Calculated properties

Ga4PSb3 on Ga3InAs4 (ε = +1%) with cation-first stacking by our DFT code (PBE) (remark: positive if it keeps its carrier in the second material) → valence-band lineup -0.500 eV, conduction band edge offset 0.275 eV
Al3GaP4 on GaP at +1.4% strain, anion first by our DFT code (LDA) (remark: positive if it keeps its carrier in the second material) → valence-band lineup 0.427 eV, conduction band edge offset -0.251 eV
AlSb on Ga3InSb4 (ε = +0%) with cation-first stacking by VASP (LAK) (remark: positive if it keeps its carrier in the second material) → valence-band lineup 0.458 eV, conduction band edge offset 0.687 eV
Ge on −1% strained GaInAs2 with a cation-first interface by VASP (LAK) (remark: positive if it keeps its carrier in the second material) → valence-band lineup -0.710 eV, conduction band edge offset 0.173 eV
Ge7Sn on Ge at −1.2% strain by VASP (PBE) (remark: positive if it keeps its carrier in the second material) → valence-band lineup -0.218 eV, conduction band edge offset -0.277 eV
GaIn3As4 on AlGa3As2Sb2 (ε = +0.8%) with cation-first stacking by VASP (PBE) (remark: positive if it keeps its carrier in the second material) → valence-band lineup 0.249 eV, conduction band edge offset -0.460 eV
ZnSe on Ga3InAs4 (ε = −0.5%) with cation-first stacking by HSE06 with PBE spin-orbit shift and PBE potential alignment (remark: positive if it keeps its carrier in the second material) → valence-band lineup 1.20 eV, conduction band edge offset 0.159 eV
AlGaPAs on Ga2PAs (ε = +0%) with cation-first stacking by our DFT code (PBE) (remark: positive if it keeps its carrier in the second material) → valence-band lineup 0.278 eV, conduction band edge offset -0.0705 eV
GaIn3P4 on InAs (ε = +0%) with cation-first stacking by VASP (PBE) (remark: positive if it keeps its carrier in the second material) → valence-band lineup 0.134 eV, conduction band edge offset 0.511 eV
MgCd3SSe3 on GaIn3As4 (ε = +0%) with cation-first stacking by VASP (PBE) (remark: positive if it keeps its carrier in the second material) → valence-band lineup 1.33 eV, conduction band edge offset 0.0605 eV
Al3GaSb4 on GaSb (ε = +0.9%) with cation-first stacking by our DFT code (r2SCAN) (remark: positive if it keeps its carrier in the second material) → valence-band lineup 0.302 eV, conduction band edge offset 0.106 eV
GaInPSb on InAs (ε = −1%) with cation-first stacking by our DFT code (r2SCAN) (remark: positive if it keeps its carrier in the second material) → valence-band lineup -0.322 eV, conduction band edge offset 0.305 eV
Zn2Cd2S3Te on Ga3InAs3Sb (ε = −1.5%) with cation-first stacking by VASP (LAK) (remark: positive if it keeps its carrier in the second material) → valence-band lineup 1.32 eV, conduction band edge offset -0.231 eV
Ga2AsSb on GaInAs2 at +2.5% strain, cation first by VASP (PBE) (remark: positive if it keeps its carrier in the second material) → valence-band lineup -0.253 eV, conduction band edge offset 0.204 eV
CdS on Ga3InAs4 at +0% strain, anion first, with Ga–Te pairs by our DFT code (r2SCAN) (remark: positive if it keeps its carrier in the second material) → valence-band lineup 0.920 eV, conduction band edge offset 0.166 eV
GaSb on AlGa2InSb4 at +0.9% strain, cation first by our DFT code (LDA) (remark: positive if it keeps its carrier in the second material) → valence-band lineup -0.170 eV, conduction band edge offset -0.234 eV